First-principles data

Within DFT (LDA), the (11-20) surface of delafossite ScAgO2 (space group R-3m) (9.6 Å film) is found to have an ionization potential (IP) of 5.30 eV. Within DFT-r2SCAN, a magnesium substitutional on hafnium (Mg<sub>Hf</sub>) in Hf<sub>2</sub>S (space group P6<sub>3</sub>/mmc, no. 194) (1 in 16) is found to have a density of states N(E) averaged over approximately E<sub>F</sub> ± 0.4 eV of 0.300 states/eV per atom. Within MS-PBEl, an arsenic substitutional on selenium (As<sub>Se</sub>) in NpOSe (space group P4/nmm, no. 129) (1 in 8) (remark: doubtful: it includes the strain energy of another functional's geometry) is found to have a substitutional energy of 0.97 eV. Al<sub>4</sub>Fe<sub>3</sub>VMn<sub>4</sub>Ti<sub>4</sub> (space group P-43m, no. 215) was studied in BEEF-vdW (remark: doubtful), where its density of states N(E) averaged over approximately E<sub>F</sub> ± 0.4 eV equals 1.037 states/eV per atom, its spin polarization near the Fermi level equals -27.99 % and its maximum spin magnetic moment on a single atom equals 2.540 Bohr magnetons. Mo₂SSeTe₂ (space group C2/m) was studied in GW (G₀W₀@r2SCAN), where its calculated band gap E<sub>g</sub> equals 0.76 eV. The (100) surface of CoNi5 (space group Cmmm) (10.4 Å film) was studied in DFT-PBEsol, where its surface energy equals 2.70 J m-2. BiRuO<sub>4</sub> (space group P2<sub>1</sub>/c, no. 14) was studied in DFT-HSE06, where its density of states N(E) averaged over approximately E<sub>F</sub> ± 0.4 eV equals 0.377 states/eV per atom. Within DFT-HSE06, the (010) surface of HgGeSe (space group P21/m) (4.0 Å film) is found to have a calculated band gap E<sub>g</sub> of 1.49 eV. The (10-10) face of GaCu<sub>2</sub>PtSc<sub>4</sub> (space group R-3m, no. 166) (5.3 Å film) was studied in DFT-PBEsol, where its E<sub>vac</sub> − E<sub>F</sub> equals 3.51 eV. FeCr<sub>2</sub>MnMo<sub>2</sub> (space group C2/m, no. 12) was studied in DFT-r2SCAN, where its V/N equals 12.4 Å³ per atom. Within DFT-r2SCAN, a beryllium substitutional on tin (Be<sub>Sn</sub>) in SnMn<sub>3</sub> (space group P6<sub>3</sub>/mmc, no. 194) (1 in 6) is found to have a density of states N(E) averaged over approximately E<sub>F</sub> ± 0.4 eV of 0.747 states/eV per atom, a spin polarization near the Fermi level of -49.62 %, a total magnetic moment per cell of 67.35 Bohr magnetons and a maximum spin magnetic moment on a single atom of 3.856 Bohr magnetons. An oxygen substitutional on boron (O<sub>B</sub>) in Ru<sub>3</sub>TbB<sub>2</sub> (space group P6/mmm, no. 191) (8.33% O) was studied in DFT-PBEsol, where its density of states N(E) averaged over approximately E<sub>F</sub> ± 0.4 eV equals 1.318 states/eV per atom, its spin polarization near the Fermi level equals -52.64 %, its total magnetic moment per cell equals 36.48 Bohr magnetons and its maximum spin magnetic moment on a single atom equals 5.958 Bohr magnetons. An aluminum substitutional on gallium (Al<sub>Ga</sub>) in β-GaS (space group P6<sub>3</sub>/mmc, no. 194) (1 in 16) was studied in evGW0@r2SCAN, where its calculated largest energy gap near the Fermi level equals 2.693 eV and its calculated energy separation between the highest filled and lowest empty states equals 2.693 eV. In experiments on undoped GaS (P63/mmc), the band gap is 2.5 eV. The (100) face of BiGaNi<sub>2</sub>Hf<sub>2</sub> (space group I-42d, no. 122) (8.5 Å film) was studied in optB86b-vdW (remark: doubtful: it includes the strain energy of another functional's geometry), where its surface energy equals 1.91 J m-2. A lead substitutional on gallium (Pb<sub>Ga</sub>) (site 2 of 2) in GaInSe<sub>2</sub> (space group Pmm2, no. 25) (1 in 8) was studied in HSE06+D3(BJ), where its calculated largest energy gap near the Fermi level equals 0.413 eV and its calculated energy separation between the highest filled and lowest empty states equals 0.000 eV. AlScY<sub>2</sub>O<sub>6</sub> (space group R-3, no. 148) was studied in DFT-r2SCAN, where its electron effective mass m* equals 0.97 mₑ. A neutral vacant carbon site (Vac<sub>C</sub>) (site 1 of 2) in Hf<sub>5</sub>C<sub>3</sub>Sn<sub>2</sub> (space group P-1, no. 2) (30-atom cell) was studied in DFT-HSE06, where its density of states N(E) averaged over approximately E<sub>F</sub> ± 0.4 eV equals 0.289 states/eV per atom. LaH2Cl (space group R-3m) was studied in PBEsol+D3, where its electron effective mass m* equals 2.84 mₑ. A neutral vacant niobium site (Vac<sub>Nb</sub>) (next to 4 S and 2 Se) in MoNbS<sub>2</sub>Se<sub>2</sub> (space group Imm2, no. 44) (24-atom cell) was studied in HSEsol, where its density of states N(E) averaged over approximately E<sub>F</sub> ± 0.4 eV equals 0.193 states/eV per atom. Within DFT-PBEsol, TiNbMoAl2 (space group P-1) is found to have a formation enthalpy of -0.24 eV atom⁻¹. Al<sub>4</sub>Cu<sub>5</sub>Co (space group C2/m, no. 12) was studied in BEEF-vdW (remark: doubtful: it includes the strain energy of another functional's geometry), where its formation enthalpy equals -0.11 eV atom⁻¹. A tungsten substitutional on molybdenum (W<sub>Mo</sub>) in a sheet of MoCu<sub>2</sub>Se<sub>4</sub> (1 in 4) was studied in HSE12s, where its conduction band minimum below the vacuum level equals 4.29 eV. Within DFT-PBEsol, a magnesium substitutional on zinc (Mg<sub>Zn</sub>) in ZnCoZr<sub>2</sub> (space group P4/mmm, no. 123) (1 in 8) is found to have a lattice parameter along the a axis of 3.217 Å, a unit-cell edge length c of 6.530 Å, an average distance from the impurity site to the 8 nearest atoms of 2.909 Å and a relative variation of the volume per atom of 1.010 %. Within r2SCAN+D3(BJ), Zn<sub>2</sub>Fr<sub>2</sub>Te<sub>3</sub> (space group C2/m, no. 12) (remark: doubtful) is found to have a hole eff. mass (directional harmonic avg.) of 0.838 mₑ.